{"formula": "K2AlICl4", "sg": "Pbcm, #57", "xc": "r²SCAN+rVV10", "bulk elastic modulus [GPa]": 11}
{"formula": "La4Ti3O12", "sg": "R-3, #148", "xc": "r²SCAN", "bulk elastic modulus [GPa]": 165}
{"formula": "ReI3", "sg": "P2_1/m, #11", "xc": "r²SCAN+rVV10", "bulk elastic modulus [GPa]": 14}
{"formula": "Ca6Sn13Te20", "sg": "P4/mmm, #123", "xc": "r²SCAN+rVV10", "bulk elastic modulus [GPa]": 42}
{"formula": "SnNb7S16", "sg": "Pmma, #51", "xc": "r²SCAN+rVV10", "bulk elastic modulus [GPa]": 48}
{"formula": "O1-CoO2", "sg": "P-3m1, #164", "xc": "r²SCAN+U+rVV10", "bulk elastic modulus [GPa]": 78}
{"formula": "TiVSbO6", "sg": "P-421m", "xc": "r²SCAN+U", "bulk elastic modulus [GPa]": 220}
{"formula": "PbMgTeO6", "sg": "P-31c, #163", "xc": "r²SCAN+rVV10", "bulk elastic modulus [GPa]": 122}
{"formula": "Sc4ZrN5", "sg": "Immm, #71", "xc": "r²SCAN+rVV10", "bulk elastic modulus [GPa]": 228}
{"formula": "LaY8Mn7O24", "sg": "P-1, #2", "xc": "r²SCAN+U", "bulk elastic modulus [GPa]": 158}
{"formula": "Sr8Ca8Y7BeRu8O48", "sg": "P1", "xc": "r²SCAN", "bulk elastic modulus [GPa]": 138}
{"formula": "Ca3C3Se", "sg": "P-6m2, #187", "xc": "r²SCAN", "bulk elastic modulus [GPa]": 63}